Computed values

HSE run on monoclinic HfO2 [P21/c], Cu_{Hf}, charge +1, spin 1, about C1 symmetry, nucleus: Hf with 7 O at 2.03 to 2.32 Å, 2.32 Å from the atom with the most spin (remark: hardly checked against measurements for such a metal; a lower, rearranged state exists; the ground state is unsure; the isotropic part lacks core polarization) finished: isotropic hyperfine coupling constant of ¹⁷⁷Hf = -15.7 MHz, dipolar ¹⁷⁷Hf hyperfine coupling constant T (A∥ = a_iso + 2T) = 0.33 MHz
DD-PBE0 on HSE06 geometries run on HfZrO4 [Pc], Ti on Hf's site, polar orthorhombic phase, Hf and Zr in alternate (001) planes, charge +1, spin 1/2, about C1 symmetry, nucleus: Hf with 7 O at 2.09 to 2.24 Å, 2.13 Å from the atom with the most spin (remark: hardly checked against measurements for such a metal; a lower, rearranged state exists; the isotropic part lacks core polarization) finished: isotropic hyperfine coupling constant of ¹⁷⁷Hf = -16.2 MHz, dipolar ¹⁷⁷Hf hyperfine coupling constant T (A∥ = a_iso + 2T) = -0.46 MHz
PBEsol on HSE06 geometries run on GaInO4Zn [P2/m], nearest-neighbor V_{Ga}–Hf_{In} pair, Ga and Zn ordered in rows, charge -1, spin 1/2, on the In site with 6 O at a mean 2.19 Å, about C1 symmetry, nucleus: Hf with 7 O at 1.97 to 2.41 Å, part of the defect, 4.5 Å from the atom with the most spin (remark: the isotropic part lacks core polarization) finished: isotropic hyperfine coupling constant of ¹⁷⁷Hf = -0.76 MHz, dipolar ¹⁷⁷Hf hyperfine coupling constant T (A∥ = a_iso + 2T) = 0.10 MHz
DD-PBE0 on HSE06 geometries run on hafnon (HfO4Si), H_{i}, charge 0, spin 1/2, about C2 symmetry, nucleus: Hf with 8 O at 2.11 to 2.26 Å, 4.14 Å from the atom with the most spin, mean of 2 alike (remark: this charge is never the stable one; the isotropic part lacks core polarization) finished: isotropic hyperfine coupling constant of ¹⁷⁷Hf = 12.5 MHz, dipolar ¹⁷⁷Hf hyperfine coupling constant T (A∥ = a_iso + 2T) = 1.03 MHz